First-principles data

hexagonal Ge$_9$Pd$_3$Zr$_{20}$ [P6$_3$/mcm, No. 193], N interstitial / DFT-r2SCAN / N–host binding energy for a single guest atom: 4.26 eV / effective volume of one added nitrogen atom: -2.6 Å³ / ΔM$_{tot}$ of the cell on adding one N atom: 0.00 Bohr magnetons